Calculated properties

| crystal | case | theory | result |
|---|---|---|---|
| complex between the products RuClI(CO)₃ and HCl of the gas-phase RuCl₂(CO)₃ + HI protolysis | spin multiplicity 1 | ωB97X-D3(BJ) | distance between the Ru and Cl atoms whose bond is broken in the reaction 2.52 Å; MBO of the Ru–Cl bond that breaks in the reaction 0.47; distance between the H and I atoms whose bond is broken in the reaction 3.63 Å; MBO of the H–I bond that breaks in the reaction 0.00; separation of the ruthenium and iodine atoms between which the reaction forms a bond 2.66 Å; Ru-I MBO (bond formed on reaction) 0.94 |
| abstraction TS for RuCl₄(g) + CH₃(g) → RuCl₃(g) + CH₃Cl(g) | quartet path | ωB97X-D3(BJ) | Ru-Cl distance (breaking bond) 2.29 Å; bond order (Mayer) of the Ru–Cl bond undergoing cleavage 0.81; r(C–Cl) for the bond being formed 2.30 Å; Mayer bond index for the forming C-Cl bond 0.42 |
| reactant adduct in the vapor-phase protolysis step RuClF(CO)₃ + HF → RuF₂(CO)₃ + HCl | spin multiplicity 1 | ωB97X-D3(BJ) | distance between the Ru and Cl atoms whose bond is broken in the reaction 2.33 Å; MBO of the Ru–Cl bond that breaks in the reaction 0.97; distance between the H and F atoms whose bond is broken in the reaction 1.14 Å; MBO of the H–F bond that breaks in the reaction 0.50; separation of the ruthenium and fluorine atoms between which the reaction forms a bond 2.12 Å; Ru-F MBO (bond formed on reaction) 0.38 |